DFT results

HfZr3Se8 (I-42m) by SevenNet-l3i5 (machine-learned potential) => V/N 24 Å^3/atom
MnFe3 (C2/m), +0.75% uniaxial strain along [100] by LDA => V/N 10 Å^3/atom
Sn2PbSiGe4 (Pm) by r²SCAN => V/N 27 Å^3/atom
Pb2SnSe3 (I4/mmm), at 1 GPa by LDA => V/N 27 Å^3/atom